[r2SCAN] monoclinic HfO2 (P21/c), S on O's site next to interstitial H, charge +1, on the O site with 3 Hf at 2.04 to 2.14 Å, atom: O with 1 H at 0.98 Å, 3 Hf at 2.22 to 2.27 Å, 2 O at 2.53 to 2.66 Å and 1 S at 2.67 Å, 1.0 Å from the defect: net Bader charge on O in the ground state = -1.34 e, change in O Bader charge relative to the perfect crystal = -0.05 e
[r²SCAN on r²SCAN+rVV10 geometries] SiO2(101) (α-cristobalite, 4.9 Si–CH3 nm⁻²), O atom (in O3; bonded to O, and to Si of the surface) of reacted O3 (turned into CH3O3 (with CH3 from the slab, on Si)), adsorbed at an areal density of 0.61/nm² (remark: other products may be lower; less sure, as electrons probably drifted into a level that the hole pulls down): atoms-in-molecules (AIM) charge on O with the core vacancy present and its charge counted = -0.48 e, ΔN_Bader of the adsorbate (core-hole state minus ground state, overestimates charge transfer) = 0.32
[r²SCAN on r²SCAN+rVV10 geometries] hydroxylated (0001) surface of α-Al2O3 with a bridging OH density of 15.3 nm⁻², surface O atom (bonded to 2 Al, and to Al of the adsorbate; accepting an H bond from O; level with the adsorbate-free surface's top heavy atom) beside the adsorbed product of the step O-H* + AlMe3 → O-AlMe2* + CH4, adsorbed at an areal density of 0.73/nm² (remark: the product may have lower forms): O Bader charge (ground state) = -1.65 e, atoms-in-molecules (AIM) charge on O with the core vacancy present and its charge counted = -0.93 e